Computed values

crystal	method	remark	effective work function [eV]
Ag3Hf on amorphous HfSiO4	DFT-r2SCAN	a learned potential made the glass; this method failed a lab check: effective work function on HfO₂	3.801
a-Al2O3 with a crystalline CrMo overlayer, with 2 interfacial O atoms per nm²	DFT-r2SCAN	a learned potential made the glass; this method failed its lab check	4.212